Calculated properties

pair of neutral Mn and Te atoms in vacuum, lowest potential curve found, separated-atom asymptote set to zero by scalar-relativistic CCSD(T) (remark: not checked against measurements; less sure, as one determinant describes the pair poorly) => interaction energy (1.4 Å apart) 31.09 eV
pair of neutral K and Tl atoms in vacuum, lowest potential curve found, separated-atom asymptote set to zero by scalar-relativistic CCSD(T) (remark: not checked against measurements; lacks spin-orbit coupling, which matters here) => interaction energy (1 Å apart) 180.0 eV, interaction energy (1.1 Å apart) 120.9 eV, interaction energy (1.2 Å apart) 82.73 eV, interaction energy (1.3 Å apart) 57.33 eV, interaction energy (1.4 Å apart) 40.14 eV, interaction energy (1.5 Å apart) 28.36 eV